Simulation summary

Si-site vacancy in the interface region of SiO₂ on a 4H-SiC(11̄00) substrate, 4H-SiC side of interface 1, depth 1.9 Å, site with 4 C neighbors
functional: HISS
remark: one site in one model; shallow levels aren't counted; the defect moves or rebonds away from this site; its rebonding leaves an atom further out short of a bond; a broken-symmetry spin state
equilibrium charge state for EF = E_VBM of 4H-SiC: 2 e
equilibrium charge state at EF = EC in 4H-SiC: -3 e

bixbyite In2O3 (Ia-3), Mg on In's site next to a vacancy of In, on the In site with 6 O neighbours at a mean 2.18 Å and the In site with 6 O neighbours at a mean 2.19 Å, net spin 3 μB at charge +1 and 2 μB at charge 0
functional: DD-r2SCAN
remark: the same atoms are lower as another defect
charge-state transition level (+1/0) referenced to the VBM: 1.31 eV
charge-state transition level (+1/0) under the CBM: 2.21 eV

the aqueous cleavage of the Si-N bond of Si(NHSiH3)(NH2)2-NH2 (a cluster model of silicon nitride) by HF with H3PO4, 3 further explicit waters, etchant at 1 mol/L, its parts already together, associative path
functional: ωB97M-V/SMD//B3LYP-D4
remark: this method missed its lab check; in ωB97M-V/SMD it lies below a neighboring minimum, so is no barrier from that side
TS3 free energy referenced to the free reactants (H transfer, 25 °C): -82.0 kJ/mol

amorphous In-Ga-Zn oxide (In:Ga:Zn = 5:1:3), O atom (neighbours Zn at 2.00 Å (which has 4 O), In at 2.11 Å (5 O), Zn at 2.15 Å (4 O), In at 2.22 Å (5 O); 3.76 Å from the defect) at an O vacancy holding one H (charge -1; as H on metal; the missing O was bonded to 2 In and 2 Zn; nearest metals In at 1.6 Å, In at 2.0 Å, Zn at 2.1 Å, Zn at 3.2 Å and Zn at 3.5 Å)
functional: LAK on r2SCAN geometries
remark: such values missed their lab check; a learned potential made the glass; metals trap two of the electrons, and in HSE06 such forms are almost never as stable as charge +1
¹⁷O quadrupolar coupling constant C_Q: 2.51 MHz
EFG tensor asymmetry: 0.87

(0001) surface of α-quartz SiO₂ bearing 9.7 geminal silanols per nm², band of the antisymmetric C-H stretch of CH3 bonded to Si (6 modes per cell) at the reacting site after the step O-H* + SiMe3(NMe2) → O-SiMe3* + HNMe2, cell covering 1.4 square nanometres
functional: PBEsol
remark: the product may have lower forms
average length of the bonds undergoing the stretching vibration: 1.103 angstrom

hydroxylated rutile SnO₂(110) with 4.7 terminal and 4.7 bridging OH per nm², Al atom (in C2H6Al; bonded to 2 C, and to 2 O of the surface) of the adsorbed product of the step O-H* + AlMe3 → O-AlMe2* + CH4, adsorption density 0.78 nm⁻²
functional: HSE06 ΔSCF on r2SCAN+rVV10 geometries
remark: its lab check passed, but had no case like this; its calibration, in a metal, may not carry over; the product may have lower forms
Al 2p3/2 core-level binding energy (CLBE, from the surface's pre-adsorption vacuum level, aligned to one measured peak): 78.19 eV

free-standing Hf₀.₅Zr₀.₅O₂ slab (parent phase: monoclinic P21/c, orientation: (1̄11), cation layers: 6), Hf/Zr planar ordering, bare, 1 Ba_Hf and 1 V_O per 44 Å² cell, dopants in the central layers
functional: r2SCAN+rVV10
remark: not checked against measurements
average effective coordination number (ECN) of barium atoms: 6.8
average bond length around barium: 2.591 angstrom
mean Bader charge qB of barium: 1.55 e
distance from the O vacancy to the nearest Ba atom: 1.39 angstrom
average change in bond vectors far from the dopants: 0.03 angstrom

lone Ni adatom at a step of Ir(100) whose edge runs along a close-packed row
functional: r2SCAN+rVV10
remark: functionals disagree on its spin
step-foot site energy referenced to the terrace: -0.323 eV

Si-doped AlAs (F-43m, 3.4×10²⁰ cm⁻³, 1.56% of Al sites substituted), periodically doped with neutral impurities, r2SCAN cell parameters from before doping, excluding SOC
functional: LAK on r2SCAN geometries
remark: not checked against measurements
folding-corrected band slope dE/dk at the Fermi surface relative to the undoped band's: 0.94
spectral weight of the unfolded band at the Fermi surface: 88 %
contribution of silicon orbitals to the band on the Fermi surface (FS): 7.5 %
fraction of the band on the replaced host atom prior to doping, at the Fermi surface: 0.9 %

fluorinated monoclinic HfO2(-111), with 18.3 F per nm², after 2.3 exchanges per nm² of O for 2 F, one impact of a neutral 25 eV Ar atom, incident along the normal, on a line that passes 1.32 Å from F 1.0 Å above the top and 0.56 Å from Hf 0.5 Å below the top, slab at 0 K, at the moment of the greatest force on the projectile
functional: PBEsol on r2SCAN geometries
remark: not checked against measurements; one trajectory, not a mean
PE vs. resting slab + distant projectile: 10.77 eV

diamond cubic Si (Fd-3m), Ga on Si's site next to interstitial Ni, in its lowest form at each charge
functional: HSE06
lowest eigenvalue of the elastic dipole tensor in charge state -1, with the Fermi level at the VBM (positive for lattice expansion): 3.8 eV
intermediate principal value of the force dipole tensor (elastic dipole, positive for dilation of the crystal) in the -1 charge state, EF at the valence band top: 3.8 eV
largest elastic dipole eigenvalue at charge -1, Fermi energy at the valence-band maximum (positive if the lattice expands): 5.0 eV

clean Ge(100)-p(2×2) surface with asymmetric dimers, C atom (in C8H13Pt; bonded to 3 C and Pt) of reacted Pt(MeCp)Me3 (split into C8H13Pt (on Ge) and CH3 (on Ge)), adsorption density 0.78 nm⁻²
functional: r2SCAN on r2SCAN+rVV10 geometries
remark: other products may be lower
net Bader charge of the carbon atom in the ground state: -0.07 e
C Bader charge (core-hole state, incl. hole charge): -1.20 e
Bader electron gain ΔN of the adsorbate in response to core ionization (overestimates the transferred charge): 0.33